Calculated properties

A pair made of C replacing O and the H interstitial (C_O–H_i) in hafnium zirconium oxide HfZrO4 (Pc) (on the O sublattice with 2 Hf and 2 Zr neighbours, average bond length 2.19 Å, total magnetization 1 μB for q = 0 and 0 μB for q = -1, in a metastable structure at q = 0) was studied in r2SCAN (remark: one charge is never the lowest (negative U); such values missed their lab check), where its lattice relaxation energy in charge state 0, starting from the relaxed structure of charge state -1 equals 0.95 eV, its SHR in charge state 0, from the geometry of charge state -1 equals 27, its effective phonon energy ħΩ in charge state 0, along the 0/-1 configuration coordinate equals 28 meV, its lattice relaxation energy in charge state -1, starting from the relaxed structure of charge state 0 equals 1.02 eV, its SHR in charge state -1, from the geometry of charge state 0 equals 28 and its effective phonon energy ħΩ in charge state -1, along the 0/-1 configuration coordinate equals 30 meV. diffusion of the pair of substitutional Cl and a vacancy on Al sites in bulk CsCl-type NiAl was studied in r2SCAN (remark: not checked against measurements), where its Em equals 2.16 eV. an N vacancy near the pseudomorphic Al0.5Ga0.5N/GaN(0001) interface (in Al0.5Ga0.5N, 1.5 Å from interface 2 (GaN (000-1), N face, against Al0.5Ga0.5N), 2 Al + 2 Ga first neighbours) was studied in HSE06 (remark: one site in one model), where its total spin moment in charge state -1 equals 0.00 Bohr magnetons and its shortest Al–Ga separation across the vacancy, charge state -1 equals 2.72 Å. Within HSE06 on r2SCAN geometries, In_Zn-doped Zn2SnO4 (P4122) at 6.25% site fraction, 1.5×10²¹ In/cm³ (neutral dopant in a periodic supercell, site coordinated by 6 O, undoped r2SCAN lattice parameters, site symmetry 2, without SOC) (remark: not checked against measurements; another form is close in energy, and other methods may prefer it) is found to have a v_doped/v_undoped (band velocity at the Fermi surface, supercell folding corrected) of 1.03, a fraction of spectral weight remaining in the unfolded band at the Fermi surface (FS) of 99 %, an In contribution to the band at the Fermi level of 3.1 % and a projected weight of the undoped band on the atom to be replaced, at the Fermi surface of 1.1 %. Within RPBE on rescaled r2SCAN geometries, one helium atom introduced into the amorphous WN structure (averaged over supercells, no ZPE correction) (remark: not checked against measurements; for H in metallic glasses such barriers are mostly above the measured ones; a learned potential made the glass) is found to have an EP per atom, from He gas of 3.83 eV and a diffusion activation energy ED of 2.88 eV. A pair made of Al replacing Sn and Nb replacing Sn (Al_Sn–Nb_Sn) in rutile SnO2 (charge +1, spin 1/2, about Cs symmetry, nucleus: Sn with 6 O at 2.03 to 2.25 Å, 2.25 Å from the atom with the most spin) was studied in HSE06 (remark: the isotropic part lacks core polarization), where its A(¹¹⁹Sn) principal value (smallest in magnitude) equals 73.8 MHz, its ¹¹⁹Sn hyperfine A-tensor eigenvalue with the second-largest absolute value equals 78.1 MHz and its tin-119 hyperfine tensor eigenvalue with the largest absolute value equals 92.8 MHz. Within LC-ωPBE-D3(BJ)/SMD//B3LYP-D4, the aqueous oxidation of the Ge-Si bond of GeH2-Si on an edge of a ten-atom cage cut from silicon and capped with H, as on a (100) face, with Si elsewhere (a cluster model of SiGe) by peracetic acid (explicit solvation by 3 further H2O, 1 mol/L etchant, a pathway other than the lowest identified, oxidation proceeding in one step) (remark: this method missed its lab check; ωB97M-V's barriers for Ge and SiGe are far above those from measured etch rates) is found to have a Gibbs energy of activation at 25 °C taken as the largest increase from the reactants or any preceding minimum of 138.8 kJ mol⁻¹. Within r2SCAN with HSE06 band edges, Ir replacing B (Ir_B) in zinc-blende BP (F-43m) (remark: spin-orbit coupling matters here, and is left out; less sure for a partly filled d or f shell; a charge may not be stable) is found to have a trap level Et − Ev (0/1−) of 1.92 eV and a trap depth Ec − Et (0/1−) of 0.05 eV. Within harmonic transition-state theory on optB88-vdW//rev-vdW-DF2, N2H4* → NH2NH* + H* on Mo(110) precovered with 12.5 CO/nm² (cell cross-section 1.12 nm^2) (remark: the same calculation in rev-vdW-DF2 missed its lab check on clean surfaces' barriers) is found to have a base-10 logarithm of the forward reaction rate constant in s⁻¹ at 200 °C of 0.3, a base-10 logarithm of the forward reaction rate constant in s⁻¹ at 300 °C of 2.6, a base-10 logarithm of the forward reaction rate constant in s⁻¹ at 400 °C of 4.2 and a log10 of the reverse reaction rate per site in s⁻¹ at unit coverages and 300 °C of -2.6. Within ωB97X-D3(BJ), gaseous SbCl2(OiPr)⁻ (doublet, anion of: dichloro(isopropoxo)antimony) is found to have a zero-point energy EZP of 2.712 eV. Within rev-vdW-DF2, the reaction Cu(hfac)(cod)(g) + 5/2 H2(g) + 4 O2(g) → Cu(s) + cod(g) + 5 CO2(g) + 6 HF(g) (cod: 1,5-cyclooctadiene, hfac: hexafluoroacetylacetonate) (remark: this method missed its lab check, putting depositions too far uphill) is found to have an electronic energy of reaction of -19.25 eV, a ΔG at 200 °C with each gas at 1 bar of -22.32 eV, a ΔG at 300 °C with each gas at 1 bar of -23.01 eV and a ΔG at 400 °C with each gas at 1 bar of -23.70 eV. The band of the N-H stretch of hydrogen-bonded NH2 bonded to Si (one mode per cell) at the reacting site before the step N-HfCl(NH2)2* + NH3 → N-Hf(NH2)3* + HCl (earlier: HfCl4 binds at N-H and loses Cl as HCl, then NH3 replaces the grafted group's Cl with NH2, releasing HCl (twice)) on β-Si3N4(0001) with 6.0 NH2 and 6.0 NH per nm² (1.5 nm² cell) was studied in PBEsol (remark: such values missed their lab check in r2SCAN+rVV10), where its vibrational frequency in the harmonic approximation equals 3034 1/cm. An O atom (in C3H8AlO2; bonded to H and Al; accepting an H bond from O) of the adsorbed product of the step O-AlMe(OiPr)* + H2O → O-Al(OH)(OiPr)* + CH4 (earlier: AlMe2(OiPr) monomer binds at O-H and loses Me as CH4) on hydroxylated h-La2O3(0001) with 10.0 OH nm⁻² (adsorbed at an areal density of 0.83/nm²) was studied in PBEsol ΔSCF on r2SCAN+rVV10 geometries (remark: its lab check passed, but had no case like this; one of several forms of this termination; the surface is metastable, as it has a lower form; the substrate's O line converged slowly; the product may have lower forms; a little less sure, as it converged slowly), where its EB(O 1s) − EB(substrate O 1s) equals 3.44 eV. A Ga atom (with a share of the trapped electrons; neighbours O at 1.92, 1.93 and 1.94 Å; nearest metal Zn at 2.45 Å; 1.74 Å from the defect) at an O vacancy (charge 0; the missing O was bonded to 1 In, 1 Ga and 1 Zn; nearest metals Ga at 1.7 Å, Zn at 1.8 Å, Zn at 2.6 Å, In at 2.9 Å and Ga at 3.7 Å) in In-Ga-Zn oxide (amorphous, 2:1:2 metal atomic ratio) was studied in r2SCAN (remark: a learned potential made the glass), where its number of s electrons gained within the atom's sphere on introducing the defect equals 0.13. Within RPBE on r2SCAN geometries, the In interstitial (In_i) in Ti2CN (I4_1/amd) (ordered phase of the alloy) (remark: not checked against measurements; it pushes an atom of N off its site) is found to have a solution energy of In relative to bulk In of 12.06 eV. Within PBEsol, amorphous Ru35Ta65 (a-Ru35Ta65) (melt-quench model) (remark: a learned potential made the glass) is found to have a mass density of 15.4 g/cm³. Within LDA on r2SCAN+rVV10 geometries, an orthorhombic (Pca2_1) Hf0.5Zr0.5O2(001) ferroelectric capacitor with Ti-terminated TiN(111) electrodes at zero bias (8 cation planes thick, ordered alloy, rock-salt TiN strained to fit the film, abrupt single-domain model, polarization counted from cubic fluorite, with 1/2 O removed and 1/2 N added for each outermost cation at its top interface, at the bottom electrode) (remark: the same calculation in r2SCAN+rVV10 missed its lab check; includes any change in the interface's bonding) is found to have an electron barrier change ΔΦn upon polarization switching (away from the electrode minus toward it) of 0.51 eV. Within rev-vdW-DF2, cyclo[CCH(O)CH2CH2CCHCH2CH2](ads) on Ir(100) (remark: some starts fell apart, so it may be short-lived) is found to have a smallest bond length between O of the adsorbate and Ir of the surface of 2.08 Å, a smallest bond length between C of the adsorbate and Ir of the surface of 2.06 Å, an O–C bond distance in the adsorbate of 1.45 Å and a longest C-C bond length in the adsorbate of 1.56 Å. An ordered monolayer of the carboxylic acid C11H5F17O2 (R-COOH → RCOO* + H*, R = 1H,1H,2H,2H-perfluorodecyl, H* on a surface anion) on pristine α-Al2O3(1-102) was studied in rev-vdW-DF2 (remark: this kind of calculation missed its lab check), where its packing density with the lowest energy per molecule among 2.05, 2.74 and 3.08 equals 2.05 molecules/nm². The reaction Hf-N + HCl → Hf-Cl + H-N of one molecule with one Hf-N bond in Hf2Si2O5N2 (amorphous) (at one 2.01 Å Hf–N bond selected for a low transition-state energy, attacked Hf coordinated by 3 O and 2 N, leaving N by 4 Hf at 96°, 103° and 151° to that bond) was studied in PBE0-D3(BJ) on r2SCAN+rVV10 geometries (remark: a learned potential made the glass), where its theoretical E_LUMO − E_HOMO at Γ for the starting cell without the molecule equals 4.85 eV. the reaction NH* + O* → OH* + N* on Si/Ti-terminated C54-TiSi2(131) (axes a < b < c) was studied in rev-vdW-DF2, where its breaking N-H bond distance at the TS equals 1.36 Å, its transition-state H–O distance for the bond being formed equals 1.21 Å, its magnitude of the imaginary frequency at the transition state in the rigid-slab approximation equals 1344 1/cm, its total net Bader charge of the adsorbed species in the TS geometry equals -2.61 e and its E_ZPE(TS) − E_ZPE(IS) equals -0.13 eV. Within RPBE, Ag diffusion along the coincidence interface of Rh(111) with Al-terminated α-Al2O3(0001) (matched at 3:1 surface cells, rotated by 30°, Al2O3 strained by -2.2% and -2.2%) (remark: the same calculation in r2SCAN missed its lab check; an idealized interface; the cell's two interfaces act on each other across the thin layer) is found to have an Ag_Rh–V_Rh pair migration barrier along [-101] of 1.60 eV and an Ag_Rh–V_Rh pair migration barrier along [1-21] of 1.60 eV. A surface Si atom (bonded to Si and 2 Ge, and to O of the adsorbate; 2.7 Å below the adsorbate-free surface's top heavy atom) beside intact adsorbed O2 on Si0.5Ge0.5(100)-(2×1), with one Cl on each dimer atom (coverage 0.82 per nm²) was studied in PBEsol ΔSCF on r2SCAN+rVV10 geometries (remark: one random arrangement of the alloy; at best metastable, as a reacted form is lower; a bond of the surface opens), where its Si 2p3/2 core-level binding energy (CLBE, from the surface's pre-adsorption vacuum level, aligned to one measured peak) equals 105.84 eV and its EB(Si 2p3/2) − EB(substrate Si 2p3/2) equals 0.47 eV. an O dangling bond (backed by one Si) near the interface of amorphous SiO2 on monolayer MoS2 (0.5 Å into the amorphous SiO2 from interface 1) was studied in HSE06+D3(BJ) (remark: one site in one model; includes a wider rearrangement of the stack; this method missed its lab check), where its CTL (+1/-1) referenced to the VBM of single-layer MoS2 equals 1.07 eV.